Task: estimate the PBEsol on HSE06 geometries result for Zn on Al's site next to a vacancy of Al in wurtzite AlN [P63mc] (charge -1, spin 3/2, about Cs symmetry, nucleus: Al with 4 N at 1.87 to 1.89 Å, 3.75 Å from the atom with the most spin, mean of 2 alike) (remark: the isotropic part lacks core polarization).
Answer: isotropic ²⁷Al HFCC -7.13 MHz and ²⁷Al anisotropic hyperfine constant b (A∥ = a + 2b) 0.33 MHz

Q: What does HSE give for Mg on Al's site next to N on O's site in theta-Al2O3 [C2/m] (charge +1, spin 1/2, on the O site with 3 Al at a mean 1.83 Å and the Al site with 6 O at a mean 1.93 Å, about C1 symmetry, nucleus: Al with 5 O at 1.87 to 1.93 Å and 1 N at 2.10 Å, 2.1 Å from the atom with the most spin) (remark: the isotropic part lacks core polarization)?
A: The isotropic ²⁷Al HFCC is -13.1 MHz and the ²⁷Al anisotropic hyperfine constant b (A∥ = a + 2b) is 1.21 MHz.

Q: What does r²SCAN on HSE06 geometries give for aluminum on the germanium site complexed with gallium on the germanium site in rutile GeO2 (charge -1, spin 1/2, about Cs symmetry, nucleus: Al with 6 O at 1.84 to 1.98 Å, part of the defect, 1.98 Å from the atom with the most spin) (remark: the isotropic part lacks core polarization)?
A: The isotropic ²⁷Al HFCC is -13.0 MHz and the ²⁷Al anisotropic hyperfine constant b (A∥ = a + 2b) is 0.56 MHz.

Q: What does HSE give for aluminum on the silicon site complexed with an oxygen-on-nitrogen antisite in Si2N2O [Cmc2_1] (charge +1, spin 1/2, about C1 symmetry, nucleus: Al with 2 O at 1.67 to 1.85 Å and 2 N at 1.78 to 1.90 Å, part of the defect, 1.9 Å from the atom with the most spin) (remark: the isotropic part lacks core polarization)?
A: The isotropic ²⁷Al HFCC is -26.7 MHz and the ²⁷Al anisotropic hyperfine constant b (A∥ = a + 2b) is 0.72 MHz.